Calculations on migration of the F interstitial in Ta2C (tantalum hemicarbide) [No. 164] (highest TS for 2D diffusion in the (001) plane, F coordination: 3 Ta + 1 C) with r²SCAN yield a shortest F-Ta distance of 1.98 Å, a shortest F-C distance of 2.44 Å, a distance of F from the nearest ideal Ta site of 1.78 Å and a length of F's hop of 1.88 Å.